DFT results

We ran PBE on In$_2$BPSb$_2$ (No. 12) and found that its atomic volume is 24.5 Å3/atom.
We ran PET-OMat-S (machine-learned potential) on MoRu (No. 187) (at 2.5 GPa) and found that its atomic volume is 14.6 Å3/atom.
We ran MACE-MPA-0 (machine-learned potential) on ordered Sn$_{0.5}$Ge$_{0.5}$N (No. 122) (at 16 GPa) and found that its atomic volume is 13.1 Å3/atom.
When LiSrTiH6 (F-43m) is calculated with PBEsol, the atomic volume is 12.1 Å3/atom.